Calculated properties

r²SCAN run on Mn4Al3 (C2/m) finished: heat of formation = -0.17 eV per atom